Calculated properties

substitutional N at the O site in low-density amorphous InGaZnO4 (ρ = 5.53 g/cm³), O site originally coordinated by Ga (1.90 Å), two Zn (2.02 and 2.12 Å) and In (2.11 Å) by HSE06 (remark: a learned potential made the glass; not checked against measurements, and a related check on crystals missed; a single hole may be bound too weakly; one site in one model) → transition level below conduction band (+1/0) 0.55 eV, transition level below conduction band (0/-1) 1.25 eV, transition level above valence band (+1/0) 2.12 eV, transition level above valence band (0/-1) 1.42 eV